Formula; Space group; Case; measured; Method; Lowest photon energy hν with α ≥ 10 μm⁻¹ [eV]; Optical reflectivity at a wavelength of 589 nm [%]; Real part of the complex refractive index at 589 nm; Absorption index k at 589 nm; Real part of the complex refractive index at 193 nm; Absorption index k at 193 nm
BaZnO2; P4/nmm; -; -; mBJ; 4.995; 10.54; 1.962; 0.000; 2.382; 0.581
Pb2HfSnO6; P4/mmm; -; -; GW (G0W0 from HSE06); 4.588; 16.35; 2.358; 0.000; 2.319; 1.379
NaCaSb; F-43m; -; -; N12; 1.976; 34.81; 3.741; 0.691; 0.987; 1.417
HfZr2S4Se2; P-3m1; -; -; HSE06+D3(BJ); 2.184; 35.93; 3.975; 0.256; 2.476; 1.801
Pb3GeSe4; I4/mmm; -; -; evGW@r2SCAN; 1.494; 52.42; 5.629; 1.839; 0.774; 1.566
double perovskite Sr2AlTaO6; Fm-3m; -; -; mBJ; 5.625; 10.45; 1.956; 0.000; 2.174; 1.501
cubic Mg2Ge; -; -1% uniaxial strain along [001]; unstrained Mg2Ge (Fm-3m): refractive index = 3.73; DFT-LDA; 1.626; 52.12; 5.813; 1.463; 0.424; 2.097
YScO3; Pnma; +1.5% uniaxial strain along [100], other dimensions held; -; GGA-PBEsol; 4.788; 15.20; 2.278; 0.000; 2.558; 1.194